First-principles data

When a Ta(Hf) center in hafnium oxide (HfO₂) [Pca2₁] (spin magnetic moments of 1 and 2 μB in charge states 0 and -1, respectively) is calculated with r²SCAN (remark: such energies were too low in their lab check), the vertical excitation energy from the defect level to the CBM, initial charge state -1 is 1.41 eV and the vertical emission energy for radiative hole capture at charge state -1 is 3.52 eV.
When an Os(Zr) center in monoclinic zirconia [P2₁/c] (overall spin moment 1 μB when the defect charge is -3, 0 μB when it is -4, metastable arrangement when it is -4) is calculated with HSE (remark: one charge is never the lowest (negative U); it has rearranged away from the named sites; such energies were too low in their lab check), the vertical excitation energy from the defect level to the CBM, initial charge state -4 is 0.93 eV.
We ran DD-r²SCAN on a N(O) center in monoclinic gallium oxide (O site surrounded by 3 Ga atoms averaging 1.87 Å away, m_tot(q = +2) = 1 μB, m_tot(q = +1) = 0 μB, q = +2 not in its ground-state configuration) (remark: the host also self-traps holes; such values missed their lab check) and found that its vertical photoionization energy for hole emission from charge state +2 is 2.24 eV.
When Hᵢ–C(Si) in silicon (Si) (spin magnetic moments of 1 and 0 μB in charge states 0 and -1, respectively) is calculated with HISS (remark: such values missed their lab check), the vertical excitation energy from the defect level to the CBM, initial charge state -1 is 0.15 eV and the vertical emission energy for radiative hole capture at charge state -1 is 1.27 eV.
When a Siᵢ center in 4H-silicon carbide [P6₃mc] (spin magnetic moments of 1 and 0 μB in charge states -1 and -2, respectively) is calculated with HISS (remark: one charge is never the lowest (negative U); such values missed their lab check), the vertical excitation energy from the defect level to the CBM, initial charge state -2 is 1.02 eV and the vertical emission energy for radiative hole capture at charge state -2 is 2.66 eV.
When interstitial Fe in β-Si3N4 [P63/m] (net spin 2 μB at charge -2 and 1 μB at charge -3) is calculated with HSE (remark: the same atoms are lower as another defect; may be a broken-symmetry spin state; such energies were too low in their lab check), the vertical excitation energy from the defect level to the CBM, initial charge state -3 is 1.04 eV and the vertical emission energy for radiative hole capture at charge state -3 is 4.73 eV.